Computed values

With DFT-r2SCAN, we obtain for PuScSe2 (R-3m, no. 166) a local magnetic moment on Sc of -0.10 Bohr magnetons and a local magnetic moment on Pu of 5.18 Bohr magnetons. Calculations on Co3Ni (P4/mmm) with DFT-r2SCAN yield a local magnetic moment on Ni of 0.77 Bohr magnetons. With DFT-r2SCAN, we obtain for TiNb2Sn (P42/mmc) a local magnetic moment on Ti of 0.72 Bohr magnetons and a local magnetic moment on Nb of 0.07 Bohr magnetons. With DFT-r2SCAN, we obtain for AlFe14W (P4/mmm, no. 123) a local magnetic moment on W of -0.72 Bohr magnetons and a local magnetic moment on Al of -0.14 Bohr magnetons. With DFT-r2SCAN, we obtain for Y2Ti2Ge2N (I4/mmm) a local magnetic moment on Y of 0.13 Bohr magnetons, a local magnetic moment on Ti of 0.58 Bohr magnetons, a local magnetic moment on Ge of -0.07 Bohr magnetons and a local magnetic moment on N of -0.06 Bohr magnetons. With r2SCAN+rVV10, we obtain for IrLa6Se5 (C2/m, no. 12) a local magnetic moment on Ir of -0.05 Bohr magnetons. With r2SCAN+rVV10, we obtain for USrRb2S4 (P2/m, no. 10) a local magnetic moment on U of 1.92 Bohr magnetons. Calculations on LiAmC2N4 (P21/m, no. 11) with DFT-r2SCAN yield a local magnetic moment on Am of 5.61 Bohr magnetons. With DFT-r2SCAN, we obtain for GaZnIrRu (F-43m, no. 216) a local magnetic moment on Ru of 0.12 Bohr magnetons and a local magnetic moment on Ir of 0.06 Bohr magnetons. With r2SCAN+rVV10, we obtain for C10H10Cl6CoN2 (P-1) a local magnetic moment on Co of 2.48 Bohr magnetons. With DFT-r2SCAN, we obtain for RuCoCr2 (Pmmm, no. 47) a local magnetic moment on Co of 1.87 Bohr magnetons and a local magnetic moment on Ru of 0.77 Bohr magnetons. Calculations on MgIn2VO6 (P1) with r2SCAN+U yield a local magnetic moment on V of 0.78 Bohr magnetons. Calculations on IrRb2Cl4F2 (C2/m, no. 12) with r2SCAN+rVV10 yield a local magnetic moment on Ir of 0.48 Bohr magnetons and a local magnetic moment on F of 0.07 Bohr magnetons. Calculations on Ca2Fe(PO4)2·4H2O (P-1, no. 2) with r2SCAN+U yield a local magnetic moment on Fe of 3.44 Bohr magnetons. With DFT-r2SCAN, we obtain for Pd9Mn2Sb (P4/mmm, no. 123) a local magnetic moment on Mn of 4.18 Bohr magnetons. With DFT-r2SCAN, we obtain for AlCoRh2 (P4/mmm, no. 123) a local magnetic moment on Rh of 0.50 Bohr magnetons and a local magnetic moment on Co of 2.31 Bohr magnetons. Calculations on EuCuSb (P63/mmc) with DFT-r2SCAN yield a local magnetic moment on Eu of 6.88 Bohr magnetons and a local magnetic moment on Sb of -0.04 Bohr magnetons. With DFT-r2SCAN, we obtain for AlNiFeV (F-43m, no. 216) a local magnetic moment on V of 0.29 Bohr magnetons, a local magnetic moment on Fe of 1.12 Bohr magnetons and a local magnetic moment on Ni of 0.70 Bohr magnetons. With DFT-r2SCAN, we obtain for AlSc6Sb2 (P-62m, no. 189) a local magnetic moment on Al of -0.07 Bohr magnetons. Calculations on Co4TiSc3 (P4/mmm, no. 123) with DFT-r2SCAN yield a local magnetic moment on Ti of -0.54 Bohr magnetons. Calculations on C18H24CuN6O10 (P-1, no. 2) with r2SCAN+rVV10 yield a local magnetic moment on Cu of 0.71 Bohr magnetons. With DFT-r2SCAN, we obtain for Ta2Co21B6 (Fm-3m) a local magnetic moment on Ta of -0.20 Bohr magnetons and a local magnetic moment on B of -0.07 Bohr magnetons. With DFT-r2SCAN, we obtain for Fe11YSi (C2/m, no. 12) a local magnetic moment on Y of -0.35 Bohr magnetons and a local magnetic moment on Si of -0.13 Bohr magnetons. Calculations on C15H17CuN5O (P21, no. 4) with r2SCAN+rVV10 yield a local magnetic moment on Cu of 0.59 Bohr magnetons and a local magnetic moment on O of 0.06 Bohr magnetons. With DFT-r2SCAN, we obtain for CoSbSe (P2/m, no. 10) a local magnetic moment on Se of 0.03 Bohr magnetons. With DFT-r2SCAN, we obtain for PtNi14Mn (Amm2, no. 38) a local magnetic moment on Mn of 3.58 Bohr magnetons and a local magnetic moment on Pt of 0.30 Bohr magnetons. With DFT-r2SCAN, we obtain for Cr4MgCuSe8 (F-43m, no. 216) a local magnetic moment on Cu of -0.17 Bohr magnetons and a local magnetic moment on Cr of 2.91 Bohr magnetons. Calculations on IrNi2Sr (R-3m, no. 166) with DFT-r2SCAN yield a local magnetic moment on Ni of 0.35 Bohr magnetons and a local magnetic moment on Ir of 0.36 Bohr magnetons. Calculations on PdCa3Ba (Pm-3m, no. 221) with DFT-r2SCAN yield a local magnetic moment on Ba of 0.16 Bohr magnetons and a local magnetic moment on Pd of 0.08 Bohr magnetons. Calculations on V2EuRb3O8 (P-3m1, no. 164) with DFT-r2SCAN yield a local magnetic moment on Eu of 5.94 Bohr magnetons. Calculations on Ni3MnCr2(PO4)6 (R3) with r2SCAN+U yield a local magnetic moment on Mn of 2.52 Bohr magnetons. Calculations on PaLa2Na2Se6 (C2/m, no. 12) with r2SCAN+rVV10 yield a local magnetic moment on Pa of 0.96 Bohr magnetons.